- C14H22CuN4 [P-1], at 1 GPa: M06-SX calculated band gap 3.9 eV